Q: What does ωB97M-V//ωB97X-D3(BJ) give for the gas-phase dissociative ionization e⁻ + WOCl$_{4}$(py) → WOCl$_{4}$ + pyridine⁺ + 2 e⁻ (py: pyridine) (remark: not checked against measurements)?
A: The thermochemical onset at 0 K is 10.17 eV.

Q: What does B2GP-PLYP-D3(BJ)//ωB97X-D3(BJ) give for the gas-phase dissociative ionization e⁻ + Pt(C2Me2)(CO)2 → Pt(CO)2 + MeC≡CMe⁺ + 2 e⁻ (C2Me2: 2-butyne) (remark: not checked against measurements)?
A: The thermochemical onset at 0 K is 10.67 eV.

Task: estimate the ωB97M-V//ωB97X-D3(BJ) result for the gas-phase dissociative ionization e⁻ + YCl2(OtBu) → YCl(OtBu) + Cl⁺ + 2 e⁻ (remark: not checked against measurements).
Answer: thermochemical onset at 0 K 18.35 eV

Q: What does PBE0-D3(BJ)//ωB97X-D3(BJ) give for the gas-phase ion-pair formation e⁻ + Zr(NMe2)(OH) → Zr(OH)⁻ + NMe2⁺ (rearranged) + e⁻ (remark: not checked against measurements; a ground state's spin is unsure)?
A: The thermochemical onset at 0 K is 9.06 eV.

Task: estimate the r2SCAN-D4//ωB97X-D3(BJ) result for the gas-phase dissociative ionization e⁻ + Si(NH2)(NMe2) → Si(NH2) + NMe2⁺ (rearranged) + 2 e⁻ (remark: not checked against measurements).
Answer: thermochemical onset at 0 K 9.47 eV

Q: What does ωB97M-V//ωB97X-D3(BJ) give for the gas-phase dissociative ionization e⁻ + SiCl3(hmds) → SiCl2(hmds) + Cl⁺ + 2 e⁻ (hmds: bis(trimethylsilyl)amido) (remark: not checked against measurements)?
A: The thermochemical onset at 0 K is 17.74 eV.

Task: estimate the PBE0-D3(BJ)//ωB97X-D3(BJ) result for the gas-phase dissociative ionization e⁻ + NbF5(NCMe) → NbF5⁺ + MeCN + 2 e⁻ (NCMe: acetonitrile) (remark: not checked against measurements).
Answer: thermochemical onset at 0 K 13.96 eV

Q: What does ωB97M-V//ωB97X-D3(BJ) give for the gas-phase ion-pair formation e⁻ + MoCl(NCMe)2 → MoCl(NCMe)⁻ (rearranged) + MeCN⁺ + e⁻ (NCMe: acetonitrile) (remark: not checked against measurements; unsure, as CCSD(T) disagrees)?
A: The thermochemical onset at 0 K is 12.10 eV.

Q: What does CCSD(T)//ωB97X-D3(BJ) give for the gas-phase dissociative ionization e⁻ + MgCl(NEtMe) → MgCl⁺ + NEtMe + 2 e⁻ (remark: not checked against measurements)?
A: The thermochemical onset at 0 K is 10.73 eV.

Task: estimate the B2GP-PLYP-D3(BJ)//ωB97X-D3(BJ) result for the ionizing electron–Fe(CO)$_{3}$(PF$_{3}$) collision producing Fe(CO)$_{2}$(PF$_{3}$) + CO⁺ + 2e in the gas phase (remark: not checked against measurements; the double hybrid and the other functionals disagree; a ground state's spin is unsure; spin-contaminated).
Answer: thermochemical onset at 0 K 16.68 eV

Q: What does CCSD(T)//ωB97X-D3(BJ) give for the NbF$_{5}$⁺ + AsH$_{3}$ + 2e⁻ channel in electron ionization of gas-phase NbF$_{5}$(AsH$_{3}$) (remark: not checked against measurements)?
A: The thermochemical onset at 0 K is 13.67 eV.

Q: What does PBE0-D3(BJ)//ωB97X-D3(BJ) give for the gas-phase dissociative electron attachment e⁻ + AlMe2(iPr-amd) → AlMe2⁻ + iPr-amd (iPr-amd: N,N'-diisopropylacetamidinato) (remark: not checked against measurements)?
A: The thermochemical onset at 0 K is 4.30 eV.

Q: What does ωB97M-V//ωB97X-D3(BJ) give for the gas-phase DI process e⁻ + Mn(CF₃)(CO)₄ → 2e⁻ + Mn(CO)₄⁺ + CF₃ (remark: not checked against measurements; a ground state's spin is unsure)?
A: The thermochemical onset at 0 K is 9.46 eV.

Task: estimate the r2SCAN-D4//ωB97X-D3(BJ) result for the gas-phase dissociative ionization e⁻ + InCl2(hfac) → InCl(hfac)⁺ + Cl + 2 e⁻ (hfac: hexafluoroacetylacetonato) (remark: not checked against measurements).
Answer: thermochemical onset at 0 K 11.59 eV

Q: What does PBE0-D3(BJ)//ωB97X-D3(BJ) give for the gas-phase dissociative electron attachment e⁻ + NbF5(SMe2) → NbF4(SMe2)⁻ (as loosely held pieces) + F (remark: not checked against measurements)?
A: The thermochemical onset at 0 K is 4.38 eV.

Q: What does r2SCAN-D4//ωB97X-D3(BJ) give for the process MgH(NiPr$_{2}$)(g) + e⁻ → Mg(NiPr$_{2}$)(g) + H⁺(g) + 2e⁻ (remark: not checked against measurements)?
A: The thermochemical onset at 0 K is 16.49 eV.

Task: estimate the PBE0-D3(BJ)//ωB97X-D3(BJ) result for gas-phase DEA of MoCl$_{5}$·py with loss of a neutral chlorine atom to give [MoCl$_{4}$·py]⁻ (py: pyridine) (remark: not checked against measurements).
Answer: thermochemical onset at 0 K -0.68 eV

Q: What does B2GP-PLYP-D3(BJ)//ωB97X-D3(BJ) give for the gas-phase dissociative electron attachment e⁻ + MnCp(CO)(PF3) → MnCp(CO) + PF3⁻ (remark: not checked against measurements; a ground state's spin is unsure; spin-contaminated)?
A: The thermochemical onset at 0 K is 1.92 eV.

Q: What does B2GP-PLYP-D3(BJ)//ωB97X-D3(BJ) give for the gas-phase dissociative ionization e⁻ + Mn(NH2)(CO)3 → Mn(CO)3 + NH2⁺ + 2 e⁻ (remark: not checked against measurements; the double hybrid and the other functionals disagree; spin-contaminated)?
A: The thermochemical onset at 0 K is 15.36 eV.

Q: What does ωB97M-V//ωB97X-D3(BJ) give for the gas-phase dissociative ionization e⁻ + Ru(CO)2(tBu-dad) → Ru(CO)2⁺ + tBu-dad + 2 e⁻ (tBu-dad: 1,4-di-tert-butyl-1,4-diazabutadiene) (remark: not checked against measurements; far from the other functionals; a ground state's spin is unsure)?
A: The thermochemical onset at 0 K is 9.97 eV.

Q: What does r2SCAN-D4//ωB97X-D3(BJ) give for the gas-phase dissociative ionization e⁻ + CoCp(CO)(thf) → CoCp(CO)⁺ + THF + 2 e⁻ (thf: tetrahydrofuran) (remark: not checked against measurements; a ground state's spin is unsure)?
A: The thermochemical onset at 0 K is 8.05 eV.

Task: estimate the PBE0-D3(BJ)//ωB97X-D3(BJ) result for the gas-phase dissociative ionization e⁻ + MoCl$_{5}$(hmds) → MoCl$_{5}$⁺ + hmds + 2 e⁻ (hmds: bis(trimethylsilyl)amido) (remark: not checked against measurements).
Answer: thermochemical onset at 0 K 10.56 eV

Q: What does PBE0-D3(BJ)//ωB97X-D3(BJ) give for the gas-phase dissociative ionization e⁻ + IrCp(CO)(NCMe) → IrCp(NCMe)⁺ (rearranged) + CO + 2 e⁻ (NCMe: acetonitrile) (remark: not checked against measurements)?
A: The thermochemical onset at 0 K is 8.73 eV.

Q: What does ωB97M-V//ωB97X-D3(BJ) give for the gas-phase dissociative ionization e⁻ + Ru(vtms)(CO)4 → Ru(CO)4⁺ + SiMe3(vinyl) + 2 e⁻ (vtms: vinyltrimethylsilane) (remark: not checked against measurements; far from the other functionals)?
A: The thermochemical onset at 0 K is 8.45 eV.

Q: What does r2SCAN-D4//ωB97X-D3(BJ) give for the gas-phase dissociative electron attachment e⁻ + La(allyl)3 → La(allyl)2 + allyl⁻ (remark: not checked against measurements)?
A: The thermochemical onset at 0 K is 2.39 eV.

Q: What does CCSD(T)//ωB97X-D3(BJ) give for the gas-phase dissociative electron attachment e⁻ + Mo(NtBu)(NH2) → Mo(NH2) + NtBu⁻ (remark: not checked against measurements; a structure keeps a stray imaginary mode)?
A: The thermochemical onset at 0 K is 4.67 eV.

Task: estimate the CCSD(T)//ωB97X-D3(BJ) result for the gas-phase ion-pair formation e⁻ + MoCpMe(CO) → MoMe(CO)⁺ + Cp⁻ + e⁻ (remark: not checked against measurements; some of this molecule's thresholds have a large triples correction; a ground state's spin is unsure).
Answer: thermochemical onset at 0 K 9.17 eV

Q: What does B2GP-PLYP-D3(BJ)//ωB97X-D3(BJ) give for the gas-phase ion-pair formation e⁻ + Sb(SiMe3)Cl2 → Sb(SiMe3)Cl⁺ (rearranged) + Cl⁻ + e⁻ (remark: not checked against measurements)?
A: The thermochemical onset at 0 K is 7.07 eV.

Q: What does PBE0-D3(BJ)//ωB97X-D3(BJ) give for the gas-phase ion-pair formation e⁻ + SiBr(NMe2)3 → SiBr(NMe2)2⁻ + NMe2⁺ (rearranged) + e⁻ (remark: not checked against measurements)?
A: The thermochemical onset at 0 K is 8.19 eV.

Q: What does CCSD(T)//ωB97X-D3(BJ) give for the ionizing electron–C$_{2}$F$_{5}$CH$_{2}$OH collision producing C$_{2}$F$_{5}$ + CH$_{2}$OH⁺ + 2e in the gas phase (parent molecule: 2,2,3,3,3-pentafluoro-1-propanol)?
A: The thermochemical onset at 0 K is 11.49 eV.

Task: estimate the ωB97M-V//ωB97X-D3(BJ) result for the gas-phase ion-pair formation e⁻ + SiCl(NMe2)3 → SiCl(NMe2)2⁻ + NMe2⁺ (rearranged) + e⁻ (remark: not checked against measurements).
Answer: thermochemical onset at 0 K 8.30 eV

Q: What does r2SCAN-D4//ωB97X-D3(BJ) give for gas-phase electron-impact dipolar dissociation of ScCl$_{3}$(C4H8O) to ScCl$_{3}$⁻ + C4H8O⁺ + e⁻ (thf: tetrahydrofuran) (remark: not checked against measurements)?
A: The thermochemical onset at 0 K is 8.73 eV.